Relaxed structures from a DFT study of Ag on Zn's site next to S on O's site in ZnO (P63mc)

They can include metastable forms, forms that only their symmetry keeps from distorting, and reference structures, such as a clean host or a free molecule. Many lattices were held, and may come from another functional. Learned potentials proposed many of the starting structures, and made any amorphous part.

A supercell with the defect (1 Ag, 69 O, 1 S and 69 Zn atoms, net moment 1 μB), relaxed in HSE06:
140
Lattice="0 11.2078 -5.2115 8.0885 -8.4059 -5.2115 -8.0885 -8.4059 -5.2115" pbc="T T T"
O -0.045 -9.428 -13.659
O -0.049 -3.643 -13.648
Zn -0.215 -7.606 -12.995
Zn -1.614 -4.672 -13.035
Zn 1.618 -4.402 -12.981
Zn -3.238 -1.88 -13.028
Zn -0.028 -1.785 -13.016
Zn 3.264 -1.785 -13.017
O -4.589 0.77 -11.161
O -0.03 -13.008 -11.053
O -1.632 -10.264 -11.063
O 1.618 -10.266 -11.058
O -3.241 -7.465 -11.068
O -1.599 -4.692 -11.058
O -3.194 -1.924 -11.058
O 1.618 0.93 -11.056
O -0.022 -7.495 -11.045
O 3.26 -7.496 -11.044
O 1.618 -4.639 -11.032
O 0.007 -1.86 -11.043
O 3.23 -1.86 -11.043
O -1.561 0.934 -11.048
O 4.797 0.935 -11.047
Ag -6.461 1.884 -10.897
Zn 1.618 -6.542 -10.487
Zn -0.034 -14.879 -10.413
Zn -1.648 -12.119 -10.414
Zn 1.618 -12.14 -10.432
Zn -0.003 -9.366 -10.417
Zn -1.628 -6.545 -10.414
Zn -3.222 -3.774 -10.434
Zn -0.017 -3.721 -10.414
Zn 3.253 -3.721 -10.413
Zn -4.822 -0.997 -10.424
Zn -1.621 -0.929 -10.428
Zn 1.618 -0.927 -10.413
Zn 4.857 -0.928 -10.428
Zn -3.185 1.871 -10.422
Zn 0.027 1.882 -10.423
Zn 3.209 1.882 -10.423
Zn 6.424 1.87 -10.423
S -6.469 1.88 -8.577
O -3.215 -9.311 -8.478
O -4.825 -6.516 -8.478
O 1.618 -6.544 -8.496
O -3.215 -3.775 -8.46
O 6.451 -3.775 -8.46
O -1.617 4.664 -8.455
O 1.618 4.675 -8.458
O 4.853 4.663 -8.455
O -1.651 -12.104 -8.442
O 1.618 -12.126 -8.449
O 0.004 -9.34 -8.448
O 3.233 -9.34 -8.448
O -1.611 -6.551 -8.444
O 4.847 -6.55 -8.443
O -6.471 -3.748 -8.449
O -0.001 -3.735 -8.439
O 3.237 -3.735 -8.439
O -4.807 -1.023 -8.447
O -1.598 -0.944 -8.444
O 1.618 -0.934 -8.433
O 4.834 -0.944 -8.444
O -3.148 1.868 -8.447
O 0.036 1.88 -8.446
O 3.2 1.879 -8.446
O 6.385 1.867 -8.447
O -4.803 4.763 -8.437
Zn -4.782 -10.322 -7.891
Zn 1.618 -4.688 -7.855
Zn 1.619 -10.264 -7.816
Zn -1.621 -10.245 -7.804
Zn 4.859 -10.245 -7.803
Zn -3.24 -7.464 -7.812
Zn 0.013 -7.473 -7.834
Zn 3.223 -7.473 -7.834
Zn -4.848 -4.662 -7.812
Zn -1.606 -4.692 -7.819
Zn 4.842 -4.692 -7.819
Zn -6.471 -1.876 -7.822
Zn -3.184 -1.93 -7.822
Zn 0.014 -1.875 -7.804
Zn 3.223 -1.875 -7.804
Zn 6.421 -1.93 -7.823
Zn -4.636 0.8 -7.781
Zn -1.55 0.924 -7.828
Zn 1.618 0.925 -7.796
Zn 4.787 0.924 -7.828
Zn -3.239 3.735 -7.823
Zn 0.004 3.748 -7.83
Zn 3.232 3.747 -7.83
Zn -1.614 6.527 -7.817
Zn 1.618 6.537 -7.817
O -0.262 9.179 -5.951
O 0.006 -7.465 -5.854
O 3.229 -7.465 -5.854
O -6.473 -7.15 -5.942
O 1.618 -4.68 -5.879
O -3.22 -1.859 -5.851
O -1.611 0.94 -5.857
O 0.004 3.738 -5.855
O 3.232 3.738 -5.855
O -3.239 -7.468 -5.835
O 6.474 -7.467 -5.834
O -1.615 -4.676 -5.848
O 4.851 -4.676 -5.847
O -4.823 -4.604 -5.842
O 0.013 -1.867 -5.819
O 3.223 -1.867 -5.819
O 1.618 0.919 -5.813
O -3.254 3.714 -5.846
O -1.659 6.483 -5.847
O 1.618 6.53 -5.84
Zn -4.821 -6.474 -5.203
Zn -1.611 -6.541 -5.217
Zn 1.617 -6.531 -5.22
Zn 4.846 -6.541 -5.217
Zn 0.009 -3.755 -5.244
Zn 3.227 -3.755 -5.244
Zn -3.205 -3.714 -5.203
Zn -4.848 -0.96 -5.205
Zn -1.616 -0.92 -5.234
Zn 1.618 -0.937 -5.168
Zn 4.852 -0.919 -5.234
Zn -3.223 1.861 -5.201
Zn -0.005 1.879 -5.233
Zn 3.24 1.879 -5.233
Zn -1.63 4.633 -5.222
Zn 1.617 4.663 -5.212
Zn -0.03 7.413 -5.214
O 0.004 -3.774 -3.276
O 3.233 -3.775 -3.276
O -1.637 -0.904 -3.268
O -0.028 1.89 -3.267
O -3.201 -3.698 -3.231
O 1.619 -0.932 -3.146
Zn -0.07 -1.915 -2.677
Zn 1.617 1.02 -2.674
Zn -1.613 0.942 -2.6
Zn -0.005 3.744 -2.6
